HISS predicts that defect complex of an oxygen vacancy and an added hydrogen atom near the a-ZrO2/a-Al2O3 heterointerface (0.1 Å deep in a-Al2O3, measured from interface 1) (remark: one site in one model; the glass itself may hold the carrier; includes a wider rearrangement of the stack; the same calculation in HSE06 missed its lab check) has a trap energy ET − EV for the 0/-1 transition, with respect to the a-ZrO2 valence band of 5.40 eV.